Computed values

| Formula | Space group | Method | net spin moment [μB/atom] |
|---|---|---|---|
| Al2 Fe1 Mn1 Pd2 Ti2 | P-4m2 | mBEEF | 0.12 |